Calculated properties

Within ωB97M-V/SMD//B3LYP-D4 with no outer waters, [VO(H2PO4)(H3PO4)(OH)(H2O)2]+ in aqueous media (distorted octahedral, singlet, ligand bound by 2 phosphoryl O, protonated at phosphoryl O ×5; ligand, in any protonation state: phosphate) is found to have a HOMO energy of -11.517 eV, a LUMO energy (may be a diffuse state) of -1.671 eV, a continuum solvation energy of -347.6 kJ/mol and a dipole moment (about the center of mass) of 13.99 D.
Within ωB97M-V/SMD//B3LYP-D4 with no outer waters, [La(NO3)(OH)(H2O)6]+ in aqueous media (distorted dodecahedral, singlet, ligand bound by 1 O; ligand, in any protonation state: nitrate) is found to have a HOMO energy of -10.274 eV, a LUMO energy (may be a diffuse state) of 0.361 eV, a continuum solvation energy of -491.3 kJ/mol and a dipole moment (about the center of mass) of 20.55 D.